Pd$_2$Au$_8$In [C2/m, No. 12] by r2SCAN => interband imaginary permittivity ε″ at 3 eV 8.3, interband imaginary permittivity ε″ at 5 eV 5.3
SrPtSb [P6$_3$/mmc, No. 194] by r²SCAN+rVV10 => interband imaginary permittivity ε″ at 3 eV 5.6, interband imaginary permittivity ε″ at 5 eV 6.1
Ca5Ga6 [Cmmm] by r2SCAN => interband imaginary permittivity ε″ at 0.5 eV 17, interband imaginary permittivity ε″ at 0.75 eV 18, interband imaginary permittivity ε″ at 1 eV 17, interband imaginary permittivity ε″ at 1.25 eV 16, interband imaginary permittivity ε″ at 1.5 eV 22, interband imaginary permittivity ε″ at 2 eV 15
La$_2$Pd$_3$AuSn$_2$ [P3m1, No. 156] by r2SCAN => interband imaginary permittivity ε″ at 0.5 eV 74, interband imaginary permittivity ε″ at 0.75 eV 40, interband imaginary permittivity ε″ at 1 eV 21, interband imaginary permittivity ε″ at 1.25 eV 11, interband imaginary permittivity ε″ at 1.5 eV 7.9, interband imaginary permittivity ε″ at 2 eV 8.6
SnP2 [Pa-3] by r2SCAN => interband imaginary permittivity ε″ at 0.5 eV 13, interband imaginary permittivity ε″ at 0.75 eV 15, interband imaginary permittivity ε″ at 1 eV 15, interband imaginary permittivity ε″ at 1.25 eV 12, interband imaginary permittivity ε″ at 1.5 eV 10, interband imaginary permittivity ε″ at 2 eV 19
ordered InSb$_{0.75}$As$_{0.25}$ [P$\bar{4}$3m, No. 215] by r²SCAN+rVV10 => interband imaginary permittivity ε″ at 3 eV 11, interband imaginary permittivity ε″ at 5 eV 10
SrInSi [C2/m] by r2SCAN => interband imaginary permittivity ε″ at 0.5 eV 42, interband imaginary permittivity ε″ at 0.75 eV 25, interband imaginary permittivity ε″ at 1 eV 19, interband imaginary permittivity ε″ at 1.25 eV 16, interband imaginary permittivity ε″ at 1.5 eV 14, interband imaginary permittivity ε″ at 2 eV 12
Ru5Al4Ge [P4/mmm] by r2SCAN => interband imaginary permittivity ε″ at 3 eV 12, interband imaginary permittivity ε″ at 5 eV 6.4
Hf$_5$Rh$_3$ [P4/mmm, No. 123] by r2SCAN => interband imaginary permittivity ε″ at 3 eV 13, interband imaginary permittivity ε″ at 5 eV 10
Ni$_3$Cu [P4/mmm, No. 123] by r2SCAN => interband imaginary permittivity ε″ at 3 eV 11, interband imaginary permittivity ε″ at 5 eV 3.9
Mg$_2$NbRh$_3$ [P$\bar{3}$m1, No. 164] by r2SCAN => interband imaginary permittivity ε″ at 0.5 eV 88, interband imaginary permittivity ε″ at 0.75 eV 67, interband imaginary permittivity ε″ at 1 eV 43, interband imaginary permittivity ε″ at 1.25 eV 30, interband imaginary permittivity ε″ at 1.5 eV 25, interband imaginary permittivity ε″ at 2 eV 21
La$_3$Sn$_4$Bi [I4/mcm, No. 140] by r2SCAN => interband imaginary permittivity ε″ at 3 eV 17, interband imaginary permittivity ε″ at 5 eV 8.0
Mg$_5$ZrAu$_6$ [Immm, No. 71] by r2SCAN => interband imaginary permittivity ε″ at 0.5 eV 120, interband imaginary permittivity ε″ at 0.75 eV 72, interband imaginary permittivity ε″ at 1 eV 56, interband imaginary permittivity ε″ at 1.25 eV 40, interband imaginary permittivity ε″ at 1.5 eV 27, interband imaginary permittivity ε″ at 2 eV 16
ScCu$_2$Zn [P6$_3$/mmc, No. 194] by r2SCAN => interband imaginary permittivity ε″ at 3 eV 14, interband imaginary permittivity ε″ at 5 eV 7.9
TiW [Pmmn] by r2SCAN => interband imaginary permittivity ε″ at 0.5 eV 75, interband imaginary permittivity ε″ at 0.75 eV 60, interband imaginary permittivity ε″ at 1 eV 40, interband imaginary permittivity ε″ at 1.25 eV 30, interband imaginary permittivity ε″ at 1.5 eV 30, interband imaginary permittivity ε″ at 2 eV 23
Y$_2$NS [P6$_3$/mmc, No. 194] by r2SCAN => interband imaginary permittivity ε″ at 0.5 eV 0.48, interband imaginary permittivity ε″ at 0.75 eV 0.11, interband imaginary permittivity ε″ at 1 eV 1.2, interband imaginary permittivity ε″ at 1.25 eV 3.8, interband imaginary permittivity ε″ at 1.5 eV 5.3, interband imaginary permittivity ε″ at 2 eV 9.1
Ti4GaAlO2 [P-6m2] by r2SCAN => interband imaginary permittivity ε″ at 0.5 eV 34, interband imaginary permittivity ε″ at 0.75 eV 32, interband imaginary permittivity ε″ at 1 eV 28, interband imaginary permittivity ε″ at 1.25 eV 30, interband imaginary permittivity ε″ at 1.5 eV 29, interband imaginary permittivity ε″ at 2 eV 29
Rb$_3$Tl$_3$As$_2$ [Cmcm, No. 63] by r²SCAN+rVV10 => interband imaginary permittivity ε″ at 0.5 eV 8.3, interband imaginary permittivity ε″ at 0.75 eV 11, interband imaginary permittivity ε″ at 1 eV 6.9, interband imaginary permittivity ε″ at 1.25 eV 6.0, interband imaginary permittivity ε″ at 1.5 eV 6.6, interband imaginary permittivity ε″ at 2 eV 8.9
Nb$_4$AuC$_2$S [P$\bar{6}$m2, No. 187] by r2SCAN => interband imaginary permittivity ε″ at 0.5 eV 50, interband imaginary permittivity ε″ at 0.75 eV 70, interband imaginary permittivity ε″ at 1 eV 67, interband imaginary permittivity ε″ at 1.25 eV 46, interband imaginary permittivity ε″ at 1.5 eV 30, interband imaginary permittivity ε″ at 2 eV 18
YPt4In4 [P63/mmc] by r2SCAN => interband imaginary permittivity ε″ at 3 eV 10, interband imaginary permittivity ε″ at 5 eV 8.3
Sr$_2$PdZn$_2$P$_3$ [P6$_3$/mmc, No. 194] by r2SCAN => interband imaginary permittivity ε″ at 3 eV 12, interband imaginary permittivity ε″ at 5 eV 9.0
Ti4C3S [P63/mmc] by r2SCAN => interband imaginary permittivity ε″ at 3 eV 18, interband imaginary permittivity ε″ at 5 eV 11
SrAgSi [I$\bar{4}$m2, No. 119] by r2SCAN => interband imaginary permittivity ε″ at 0.5 eV 70, interband imaginary permittivity ε″ at 0.75 eV 44, interband imaginary permittivity ε″ at 1 eV 18, interband imaginary permittivity ε″ at 1.25 eV 13, interband imaginary permittivity ε″ at 1.5 eV 11, interband imaginary permittivity ε″ at 2 eV 14
Ca$_3$AuZn$_3$ [C2/m, No. 12] by r2SCAN => interband imaginary permittivity ε″ at 3 eV 5.0, interband imaginary permittivity ε″ at 5 eV 3.8
YAuGeTe$_3$ [Cmcm, No. 63] by r²SCAN+rVV10 => interband imaginary permittivity ε″ at 3 eV 22, interband imaginary permittivity ε″ at 5 eV 7.7
CoRu$_3$ [P$\bar{6}$m2, No. 187] by r2SCAN => interband imaginary permittivity ε″ at 3 eV 29, interband imaginary permittivity ε″ at 5 eV 7.5
MgNiSn$_3$ [C2/m, No. 12] by r2SCAN => interband imaginary permittivity ε″ at 3 eV 18, interband imaginary permittivity ε″ at 5 eV 4.9
L12 ErAl$_3$ by r2SCAN => interband imaginary permittivity ε″ at 0.5 eV 4.2, interband imaginary permittivity ε″ at 0.75 eV 6.7, interband imaginary permittivity ε″ at 1 eV 12, interband imaginary permittivity ε″ at 1.25 eV 15, interband imaginary permittivity ε″ at 1.5 eV 16, interband imaginary permittivity ε″ at 2 eV 34
PdPt$_3$Ag$_2$ [P$\bar{3}$m1, No. 164] by r2SCAN => interband imaginary permittivity ε″ at 3 eV 11, interband imaginary permittivity ε″ at 5 eV 5.0
Ni$_3$Sb$_2$ [Ibam, No. 72] by r2SCAN => interband imaginary permittivity ε″ at 3 eV 13, interband imaginary permittivity ε″ at 5 eV 7.0
TbMg3 [Fm-3m] by r2SCAN => interband imaginary permittivity ε″ at 3 eV 15, interband imaginary permittivity ε″ at 5 eV 4.1
YPtSn$_4$ [Cmcm, No. 63] by r2SCAN => interband imaginary permittivity ε″ at 3 eV 16, interband imaginary permittivity ε″ at 5 eV 6.7